compound & symmetry & case & theory & remark & result \\
\hline
tetragonal Ca$_{2}$Pd$_{3}$Sb$_{4}$ & I4/mmm & - & r2SCAN meta-GGA & - & crystallographic density D$_{x}$ 6.96 g/cm3 \\
La3In4Ge & I4/mcm & - & r2SCAN meta-GGA & - & average Bader volume of La 24.9 Å3; average Bader volume of In 30.5 Å3; average Bader volume of Ge 32.8 Å3 \\
tetragonal SrAu$_{4}$Al$_{2}$ & I4/mmm & - & r2SCAN meta-GGA & - & optical reflectivity R at 450 nm 62 %; optical reflectivity R at 550 nm 65 %; optical reflectivity R at 633 nm 66 %; optical reflectivity R at 650 nm 66 % \\
orthorhombic La$_{4}$Cu$_{3}$Si & Pmm2 & - & r2SCAN meta-GGA & - & 3p-projected electron count per Si site in the occupied bands 3.1; occupied Si 3p band center relative to the Fermi level -1.96 eV \\
cubic PdCu$_{2}$Au & Fm$\bar{3}$m & - & r2SCAN meta-GGA & elastically unstable & elastic modulus c$_{11}$ 148 GPa; elastic modulus c$_{12}$ 177 GPa; elastic modulus c$_{44}$ 93.7 GPa \\
monoclinic AlPS$_{4}$ (aluminium thiophosphate) & C2/m & - & r2SCAN+rVV10 & - & 3p-projected electron count per Al site in the occupied bands 1.7; 3p-projected electron count per P site in the occupied bands 2.8; 3p-projected electron count per S site in the occupied bands 4.5; VBM-referenced center of mass of the occupied S 3p partial DOS -2.78 eV \\
hexagonal Pt$_{3}$Ag$_{3}$Au & P6$_{3}$/m & - & r2SCAN meta-GGA & - & mean atomic volume 16.3 Å^3/atom \\
MgGaSn & P-1 & - & r2SCAN meta-GGA & - & shortest Ga–Ga bond length 2.69 Å; nearest-neighbour Ga–Sn distance 2.82 Å; nearest-neighbour Mg–Ga distance 2.82 Å \\
orthorhombic Fr$_{2}$CuVS$_{4}$ & Fddd & - & r2SCAN+rVV10 & - & formation energy -1.21 eV per atom \\
Ti6NbPd5 & Immm & - & r2SCAN meta-GGA & - & mean atomic volume 15.8 Å^3/atom \\
Heusler TiMnCo2 & Fm-3m & - & r2SCAN meta-GGA & - & electronic density of states at the Fermi level N(E$_{F}$) 0.36 per eV per atom \\
orthorhombic Zr$_{2}$PdZn$_{3}$ & Fmmm & - & r2SCAN meta-GGA & - & formation energy -0.44 eV per atom \\
WFe5Pt6 & Cmmm & - & r2SCAN meta-GGA & - & electronic density of states at the Fermi level N(E$_{F}$) 0.54 per eV per atom \\
Mg4HfPt5 & P4/mmm & - & r2SCAN meta-GGA & - & bare Drude plasma energy 5.94 eV; lowest unscreened intraband plasma energy over electric-field directions 5.68 eV; lowest plasmon frequency 15.05 eV; quasi-static Q$_{LSPR}$ (−ε$_{1}$/ε$_{2}$) at 633 nm 1.1; solar absorptance at zero transmittance 27 %; T$_{lum}$ (film thickness 10 nm) 37 % \\
monoclinic NaHfVSe$_{4}$ & Cm & - & r2SCAN+rVV10 & - & energy above the ground-state hull 35 meV per atom; energy of cohesion 4.68 eV per atom; crystallographic density D$_{x}$ 5.53 g/cm3; formation enthalpy with spin-orbit coupling -1.311 eV per atom \\
orthorhombic Sr$_{2}$ZnS$_{3}$ & Pnma & - & r2SCAN meta-GGA & - & hole effective mass along [001] 1.0 m₀; effective mass of holes in the a direction 1.1 m₀; hole effective mass along b 2.6 m₀ \\
MnVWO6 & P-1 & - & r2SCAN+U & - & pressure derivative of the band gap -26.2 meV/GPa; calculated band gap volume deformation potential 3.02 eV; calculated logarithmic volume derivative of the minimum direct bandgap 2.86 eV; logarithmic volume derivative of the magnetic moment 0.16; bulk modulus under hydrostatic loading 115 GPa \\
monoclinic C$_{11}$H$_{11}$N$_{3}$O$_{3}$ & P2$_{1}$ & - & HSE06 hybrid DFT & - & calculated E$_{gap}$ 2.56 eV \\
rhombohedral BaNiMo$_{2}$O$_{8}$ & R$\bar{3}$ & - & r2SCAN+U shifted to the HSE06 gap & - & n(E ⊥ c) at 589 nm 2.13; n$_{c}$(589 nm) 2.06 \\
monoclinic IrSbS$_{4}$ & C2/m & - & HSE06 hybrid DFT & - & calculated E$_{gap}$ 1.79 eV \\
YAuTe2 & Amm2 & - & r2SCAN+rVV10 & - & nearest-neighbour Au–Te distance 2.86 Å; nearest-neighbour Y–Te distance 3.10 Å \\
orthorhombic Sc$_{5}$CoBi$_{2}$ & Pbam & - & r2SCAN meta-GGA & - & m(Co) -0.11 μB \\
monoclinic K$_{4}$AuBr$_{2}$Cl & P2/m & - & r2SCAN+rVV10 & - & electron effective mass 0.69 m₀ \\
tetragonal Mg$_{2}$CdZnS$_{4}$ & I$\bar{4}$2m & - & r2SCAN meta-GGA & - & calculated E$_{gap}$ 2.91 eV \\
monoclinic Ba$_{5}$ScSe$_{6}$ & C2/m & - & r2SCAN+rVV10 & - & plasma energy 2.03 eV; root-mean-square Fermi velocity 4.41 ×10⁵ m/s; bulk resistivity × electron mean free path 54.0 ×10⁻¹⁶ Ω m²; ω$_{p}$,min 1.79 eV; largest principal value of ω$_{p}$ 2.40 eV; resistivity × MFP along the best axis 40.1 ×10⁻¹⁶ Ω m² \\
Rb2PdI2Cl4 & I4/mmm & - & r2SCAN+rVV10 shifted to the HSE06 gap & - & n(E ⊥ c) at 589 nm 2.22; n$_{c}$(589 nm) 2.24 \\
rhombohedral Mn$_{2}$ZnN & R3m & - & r2SCAN meta-GGA & - & 3d-projected electron count per Mn site in the occupied bands 5.5; occupied Mn 3d band center relative to the Fermi level -3.27 eV; 3d-projected electron count per Zn site in the occupied bands 10; occupied Zn 3d band center relative to the Fermi level -7.51 eV; 2p-projected electron count per N site in the occupied bands 4.4; occupied N 2p band center relative to the Fermi level -5.57 eV \\
monoclinic Sb$_{7}$O$_{5}$F$_{11}$ & C2 & 121Sb Mössbauer effect & r2SCAN meta-GGA & - & ⟨δ⟩ relative to InSb -5.93 mm/s \\
NaCa2Cl5 & Cmcm & - & r2SCAN+rVV10 & - & energy separation between the two highest valence bands 0.19 eV \\
orthorhombic RbMgTiF$_{6}$ & Imma & - & r2SCAN+U & - & density of states effective mass for electrons 10 m₀; N$_{c}$ at 300 K 8.1e+20 per cm³; energy separation to the next conduction band of the same spin 0.07 eV; energy separation to the opposite-spin conduction band minimum 0.63 eV; effective mass (holes) 38 m₀; hole density-of-states effective mass 21 m₀ \\
tetragonal MoPd$_{5}$Zn$_{4}$ & P4/mmm & - & r2SCAN meta-GGA & - & main component V$_{zz}$ of the EFG tensor at Mo -1.23 ×10²¹ V/m²; EFG asymmetry parameter η at the Mo site 0.00; abs(C$_{Q}$) for Mo 0.657 MHz; highest Mo NQR frequency 0.197 MHz \\
monoclinic HfTi$_{5}$C$_{6}$ & C2/m & - & r2SCAN meta-GGA & - & formation energy -0.97 eV per atom \\